{"compound": "I4/mmm In (101) on R-3m Ba3P2O8 (0001)", "method": "r²SCAN+rVV10", "shortest distance across [Å]": 2.93, "interface dipole [eV]": 1.52}
{"compound": "Pnma SrRuO3(010) on Ibam SiS2(010)", "method": "r²SCAN+rVV10", "shortest distance across [Å]": 2.36, "interface dipole [eV]": 1.29}
{"compound": "Pnma Pt2Ge3 (100) on F-43m DyNiSb (110)", "method": "r²SCAN+rVV10", "shortest distance across [Å]": 2.38, "interface dipole [eV]": 1.02}
{"compound": "P63/mmc Ti2AlC(0001) on Fd-3m C(111)", "method": "r²SCAN+rVV10", "shortest distance across [Å]": 2.08}
{"compound": "Im-3m K(110) on Ia-3 Y2O3(110)", "method": "r²SCAN+rVV10", "shortest distance across [Å]": 2.58, "interface dipole [eV]": 0.821}
{"compound": "P21/m Ta2Se3 (10-1) on Cmcm InVO4 (001)", "method": "r²SCAN+rVV10", "shortest distance across [Å]": 1.97, "interface dipole [eV]": -0.529}
{"compound": "Pm-3m NiAl (110) on Fd-3m Ge (110)", "method": "r²SCAN+rVV10", "shortest distance across [Å]": 2.42, "interface dipole [eV]": 0.265}
{"compound": "Pm-3n Nb3Pt(110) on R-3m KBiS2(10-14)", "method": "r²SCAN+rVV10", "shortest distance across [Å]": 2.39, "interface dipole [eV]": 1.40}
{"compound": "P63/mmc RhTe(10-11) on P42/mnm MgF2(110)", "method": "r²SCAN+rVV10", "shortest distance across [Å]": 2.40, "interface dipole [eV]": -0.449}
{"compound": "Fd-3m C(100) on F-43m ZnSe(100)", "method": "r²SCAN+rVV10", "shortest distance across [Å]": 1.91}
{"compound": "P63/mmc C (0001) on P42/n Ag4SiO4 (101)", "method": "r²SCAN+rVV10", "shortest distance across [Å]": 2.39, "interface dipole [eV]": -0.723}
{"compound": "Cmcm VB (010) on F-43m AlP (110)", "method": "r²SCAN+rVV10", "shortest distance across [Å]": 2.15, "interface dipole [eV]": -1.21}